Computed values

Q: What does LDA give for polar orthorhombic (Pca21) HfO2 with Yb on 12.5% of the cation sites and compensating vacancies on 3.12% of the O sites (stress-free, one quasi-random Hf28Yb4O62 cell) (remark: not checked against measurements)?
A: The Hill average of the bulk modulus, K_H is 226 GPa and the G_H is 95 GPa.

Q: What does r2SCAN give for an unsupported (111) film with a thickness of 1.18 nm, made of cubic Al3Sc intermetallic in Pm-3m (slab of 5 atomic layers, ordered N adlayer (3.5 atoms/nm²) on the top surface, 300 K, transport along [1-21]) (remark: not checked against measurements)?
A: The width-normalised ballistic conductance for a chemical potential shift of -0.2 eV is 5.64 G₀/nm, the width-normalised ballistic conductance for a chemical potential shift of -0.1 eV is 5.37 G₀/nm, the width-normalised ballistic conductance for a chemical potential shift of +0.1 eV is 4.22 G₀/nm and the width-normalised ballistic conductance for a chemical potential shift of +0.2 eV is 4.52 G₀/nm.